Calculated properties

compound	case	functional	remark	result
(2×1)-reconstructed Si0.5Ge0.5(100) with each dimer atom capped by a single Cl	C atom (in C4H10Al; bonded to 2 H, C and Al; one of 2 alike) of reacted AlEt3 (split into C4H10AlCl (with Cl from the slab, with no bond to the surface) and C2H5 (on Si)), 0.82 nm⁻² coverage	r2SCAN+rVV10	one random arrangement of the alloy; other products may be lower	C-H bond distance 1.10 Å; carbon–carbon bond length 1.53 Å; C-Al bond distance 1.96 Å; height z (z = 0 at the top heavy atom of the adsorbate-free surface) 3.0 Å
Si	rhodium at a substitutional site (Rh_Si), neutral charge state with 1 unpaired electron	r2SCAN + T-matrix	not checked against measurements; leaves out scattering by the defect's spin or reorientation; rough, as its electronic state depends on the k-points	lowest resonant phonon-scattering frequency, sharp or broad, from the scattering phase shifts 1.9 THz
(0001) surface of β-Si3N4 bearing 6.0 NH2 and 6.0 NH per square nanometer	band of the scissor of NH2 bonded to Si (2 modes per cell) at the reacting site after the step N-H* + Si(nPr)(OMe)3 → N-Si(nPr)(OMe)2* + MeOH, 1.5 nm² supercell	DFT (PBEsol)	such values missed their lab check in r2SCAN+rVV10; the product may have lower forms	harmonic band position averaged over modes with intensities as weights 1440 1/cm
Mn_Ni substitutional defect at the Σ11 (113) symmetric [1-10]-tilt grain boundary in fluorite NiSi2	one impurity atom per 0.72 nm²	RPBE	not checked against measurements	E_seg,min (from a substitutional site in bulk NiSi2, negative if bound) 0.34 eV
gaseous Hf(OMe)4(OH2)	name: aquatetramethoxohafnium	G0W0@ωB97X-D3(BJ)//ωB97X-D3(BJ)	not checked against measurements	binding energy of occupied level 7 counted down from the HOMO, degenerate levels counted once 15.1 eV; binding energy of occupied level 8 counted down from the HOMO, degenerate levels counted once 15.2 eV; binding energy of occupied level 9 counted down from the HOMO, degenerate levels counted once 15.4 eV; binding energy of occupied level 10 counted down from the HOMO, degenerate levels counted once 15.4 eV; binding energy of occupied level 11 counted down from the HOMO, degenerate levels counted once 15.8 eV; binding energy of occupied level 12 counted down from the HOMO, degenerate levels counted once 19.4 eV
one H substituting for O in amorphous In-W-Zn oxide (In:W:Zn = 3:1:2)	In–H–In bridge in charge state -1, bonds of 1.82 and 2.06 Å, min. H···O separation 2.84 Å	r2SCAN meta-GGA	a learned potential made the glass; this method's wavenumbers just missed their lab check	highest harmonic wavenumber of H 1527 1/cm; H Bader charge -0.44 e
silicon dangling bond with one oxygen and two silicon neighbors close to the interface of a HfO2/SiO2 bilayer on Si(001) (model 2)	0.5 Å into the Si from interface 1, the upper (001) face of Si against SiO2, total charge 0, reaction: Si• + NH3 → Si-NH2 + H	HISS	one path at one site in one model; the bonds that change differ from those named; the released atom ends up bonded, not free; not checked against measurements	energy of the transition state with respect to the neutral dangling bond plus free NH3 0.16 eV; final-state energy on the reaction path, measured from the unreacted neutral dangling bond and isolated NH3 -1.55 eV
amorphous InGaO_x (In/Ga = 2/1)	O atom (bonded to 1 In and 2 Ga; 2.96 Å from the defect) at an O vacancy (charge 0; the missing O was bonded to 1 In and 2 Ga; nearest metals Ga at 1.5 Å, In at 2.1 Å, Ga at 2.1 Å, In at 3.0 Å and In at 3.5 Å)	HSE06 on r2SCAN geometries	such values missed their lab check; a learned potential made the glass	¹⁷O NMR quadrupolar coupling parameter C_Q 5.07 MHz
gas-phase ion-pair formation e⁻ + MnCp(CO)2(N2) → MnCp(CO)(N2)⁻ + CO⁺ + e⁻	-	r2SCAN-D4//ωB97X-D3(BJ)	not checked against measurements; the double hybrid and the other functionals disagree	thermochemical threshold E_th(0 K) 14.73 eV
AlN	scandium-nitrogen pair (Sc_Al–N_i), charge +1, spin 1, about Cs symmetry, nucleus: N with 1 N at 1.26 Å, 1 Al at 1.83 Å and 1 Sc at 2.14 Å, part of the defect and with the most spin	r2SCAN on HSE06 geometries	in a test radical the isotropic part was over 25% off the all-electron value	¹⁴N isotropic hyperfine coupling constant 23.8 MHz; ¹⁴N dipolar HFCC A_dip (A∥ = A_iso + 2A_dip) -12.8 MHz
a bilayer of BiTeCl (Te-Bi-Cl from the bottom) on BiTeCl (Cl-Bi-Te from the bottom) in AcB CbA stacking	sites lettered from the bottom, anions in capitals	HSE06 on r2SCAN+rVV10 geometries	not checked against measurements	calculated electronic band gap 1.94 eV
reactant complex of the gas-phase abstraction by CH3 from Sn(N(CH3)2)4, giving Sn(CH3NCH2)(N(CH3)2)3 and CH4	multiplicity = 2	r2SCAN-D4//ωB97X-D3(BJ)	not checked against measurements	298 K enthalpy referenced to the isolated reactants -5.7 kJ/mol